DFT results

compound; method; remark; result
amorphous Sr50Al29Si21 oxide; a learned potential; -; "density (d) 3.670 g/cm^3; atomic density (N) 65.69 atoms/nm³; average cation coordination number 5.366"
glassy Si0.12C0.79O0.09 (ρ = 2.678 g/cm³); r²SCAN+rVV10; a learned potential made the glass; "modulus of elasticity 309 GPa; average coordination number 3.26; average bond distance 1.567 Å; formation energy per atom (E_form) 0.103 eV atom⁻¹; pressure (−Tr(σ)/3) 3.8 GPa"
melt-quenched amorphous W0.5Nb0.12B0.38; r2SCAN; a learned potential made the glass; "mass per unit volume 14.10 g/cm^3; average coordination number 11.4; average bond distance 2.614 Å; formation energy per atom (E_form) -0.0351 eV atom⁻¹"
glassy Al0.405La0.36Si0.165Ta0.07O1.653; a learned potential; -; "density (d) 4.671 g/cm^3; atomic density (N) 71.30 atoms/nm³; average cation coordination number 5.412"
amorphous Co54Fe26B15Ta5; r2SCAN; a learned potential made the glass; "mass per unit volume 8.870 g/cm^3; average coordination number 12.4; average bond distance 2.483 Å; formation energy per atom (E_form) 0.0144 eV atom⁻¹"
glassy lanthanum zirconium oxynitride (Zr/(La+Zr) = 0.5, N/(N+O) = 0.25); r2SCAN; a learned potential made the glass; static relative permittivity 27.8
amorphous Ge37Te50Se13; r2SCAN; a learned potential made the glass; static relative permittivity 23.3
glassy Si0.56La0.35Sr0.09O1.735; r2SCAN; a learned potential made the glass; static relative permittivity 11.5
amorphous Si68P19Zr13 oxide; r²SCAN+rVV10; a learned potential made the glass; "mass per unit volume 2.582 g/cm^3; modulus of elasticity 67.1 GPa; average cation coordination number 4.19; average bond distance 1.675 Å; formation energy per atom (E_form) -2.92 eV atom⁻¹"
amorphous Zr oxide; r²SCAN+rVV10; a learned potential made the glass; "mass per unit volume 5.580 g/cm^3; modulus of elasticity 142 GPa; average cation coordination number 6.58; average bond distance 2.134 Å; formation energy per atom (E_form) -3.67 eV atom⁻¹"
glassy Si0.85Al0.15O1.93; HSE06; a learned potential made the glass; calculated bandgap energy with band tails included 6.17 eV
glassy silicon aluminum zirconium oxynitride (Al/(Si+Al+Zr) = 0.31, Zr/(Si+Al+Zr) = 0.17, N/(N+O) = 0.52); r²SCAN with HSE06's shift; a learned potential made the glass; "calculated Tauc gap energy ET 3.87 eV; optical constant n at 633 nm 1.983"
glassy H-N-Si-C (27 at.% N, 20 at.% Si and 11 at.% C, balance H, ρ = 1.879 g/cm³); r²SCAN+rVV10; a learned potential made the glass; "modulus of elasticity 64.2 GPa; average bond distance 1.757 Å; formation energy per atom (E_form) -0.548 eV atom⁻¹; pressure (−Tr(σ)/3) 0.34 GPa"
glassy Al0.405Y0.36Si0.185Ti0.05O1.618; HSE06; a learned potential made the glass; calculated bandgap energy with band tails included 4.82 eV
glassy Hf0.73Lu0.16Al0.11O1.865; r²SCAN with HSE06's shift; a learned potential made the glass; "calculated Tauc gap energy ET 5.55 eV; optical constant n at 633 nm 2.026"
glassy Al0.56Si0.26Y0.18O1.63; r2SCAN; a learned potential made the glass; calculated bandgap energy with band tails included 4.12 eV
amorphous Ge32P12S38Te18; r2SCAN; a learned potential made the glass; static relative permittivity 13.3
amorphous Ga50Ge20W20Si10 oxide; r2SCAN; a learned potential made the glass; static relative permittivity 9.12
glassy As0.05Sb0.35Te0.12Se0.48; r²SCAN with HSE06's shift; "a learned potential made the glass; this method failed a lab check: Tauc gap, between like materials"; calculated Tauc gap energy ET 1.14 eV
glassy Ge0.44Al0.25Zr0.2Si0.11O1.875; r²SCAN with HSE06's shift; a learned potential made the glass; "calculated Tauc gap energy ET 5.18 eV; optical constant n at 633 nm 1.775"
glassy silica; r2SCAN; a learned potential made the glass; formation energy per atom (ΔEf) -2.914 eV atom⁻¹
glassy Ge–Si–S (50 at.% Ge, 20 at.% Si and 30 at.% S); r2SCAN; a learned potential made the glass; static relative permittivity 15.8
amorphous Hf75Si16Al9 oxynitride with 50% N; r2SCAN; a learned potential made the glass; static relative permittivity 19.7
amorphous Ta50La28Nb22 oxide; r2SCAN; a learned potential made the glass; static relative permittivity 19.7
melt-quenched amorphous Co0.45Fe0.29B0.09P0.17; r2SCAN; a learned potential made the glass; "mass per unit volume 7.561 g/cm^3; average coordination number 11.9; average bond distance 2.470 Å; formation energy per atom (E_form) -0.114 eV atom⁻¹"
glassy Sb0.4Te0.22S0.38; r²SCAN with HSE06's shift; a learned potential made the glass; optical constant n at 1550 nm 3.553
glassy B–C–N (30 at.% B, 40 at.% C and 30 at.% N, ρ = 3.336 g/cm³); r²SCAN+rVV10; a learned potential made the glass; "modulus of elasticity 684 GPa; average coordination number 3.81; average bond distance 1.530 Å; formation energy per atom (E_form) -0.0397 eV atom⁻¹; pressure (−Tr(σ)/3) 26 GPa"
glassy H-C-Si (35 at.% C and 15 at.% Si, balance H, ρ = 1.864 g/cm³); r²SCAN with HSE06's shift; "a learned potential made the glass; this method failed a lab check: refractive index"; optical constant n at 633 nm 2.011
glassy silicon aluminum oxynitride (Al/(Si+Al) = 0.05, N/(N+O) = 0.16); r²SCAN with HSE06's shift; a learned potential made the glass; "calculated Tauc gap energy ET 5.32 eV; optical constant n at 633 nm 1.537"
glassy Ge–As–Te (40 at.% Ge, 10 at.% As and 50 at.% Te); r²SCAN with HSE06's shift; "a learned potential made the glass; this method failed a lab check: Tauc gap, between like materials"; calculated Tauc gap energy ET 0.359 eV
glassy Ge0.05Te0.8Se0.15; r²SCAN with HSE06's shift; "a learned potential made the glass; this method failed a lab check: Tauc gap, between like materials"; calculated Tauc gap energy ET 0.595 eV
glassy Si–B–C–N (26 at.% Si, 20 at.% B, 45 at.% C and 9 at.% N, ρ = 2.850 g/cm³); r²SCAN+rVV10; a learned potential made the glass; "modulus of elasticity 307 GPa; average coordination number 3.74; average bond distance 1.734 Å; formation energy per atom (E_form) 0.105 eV atom⁻¹; pressure (−Tr(σ)/3) 3.0 GPa"